First-principles data

formula	symmetry	case	functional	surface energy [J/m²]
Ag₂SO₃	P2₁/c, monoclinic	(001) facet, film thickness 14.1 Å	r²SCAN	0.4
In₄Ca₉	I4/m, tetragonal	(101) facet, film thickness 9.8 Å	GGA-PBEsol	0.6